First-principles data

intermetallic Ni3CuAl3 (space group No. 160)
functional: LDA
remark: doubtful: it includes the strain energy of another functional's geometry
formation energy: -0.09 eV per atom

Sr2ScBiO6 (space group R-3)
functional: MACE-MPA-0 (machine-learned potential)
formation energy: -2.58 eV per atom

TiTaNi2Al2Si2 (space group Pmm2)
functional: SCAN+rVV10
formation energy: -0.34 eV per atom

intermetallic Ti4Ir3 (space group No. 148)
functional: HSE06
remark: doubtful: it includes the strain energy of another functional's geometry
formation energy: -0.90 eV per atom